Simulation summary

Compound & Theory & Remark & E_c − E_F at the interface [eV] & E_F − E_v at the interface [eV] & experimental value \\
\hline
film of P4/mmm TiAl(101) on P3121 GaPO4(0001) & r2SCAN+rVV10 with HSE06 band edges & this method failed a lab check: a barrier's change between two metals on one substrate & 1.41 & 5.30 & - \\
Cr(110)/1L-HfSe2 & r2SCAN+rVV10 with HSE06 band edges & the sheet didn't stay whole; this method failed a lab check: a barrier's change between two contacts, against spectra & 0.516 & 0.620 & - \\
Fm-3m Co2MnSi(110) on Fm-3m NaCl(110) & r2SCAN+rVV10 with HSE06 band edges & this method failed a lab check: a barrier's change between two metals on one substrate & 2.17 & 4.52 & - \\
PtGe on Ge(111) & r2SCAN with HSE06 band edges & - & 0.649 & 0.00347 & - \\
film of Fm-3m Pt(110) on Pnma BiCuS2(100), lattice match 3 & r2SCAN+rVV10 with HSE06 band edges & this method failed a lab check: a barrier's change between two metals on one substrate & 0.588 & 0.614 & - \\
NiSi on InAlAs2(110) & r2SCAN with HSE06 band edges & this method failed a lab check: a barrier's change between two contacts on one III–V crystal; this method failed a lab check: a barrier's change between two nitrides or other such compounds on Si or Ge & 0.409 & 0.951 & - \\
CoSi2 on InP(100) & r2SCAN with HSE06 band edges & this method failed a lab check: a barrier's change between two contacts on one III–V crystal; this method failed a lab check: a barrier's change between two nitrides or other such compounds on Si or Ge & 0.378 & 0.958 & - \\
film of Fm-3m Ag(111) on F-43m ZnS(111)A & r2SCAN+rVV10 with HSE06 band edges & this method failed a lab check: a barrier's change between two metals on one substrate & 1.67 & 1.74 & Ag on ZnS: Schottky barrier for electrons 1.65 eV (300 K, vacuum cleaved, photoresponse) \\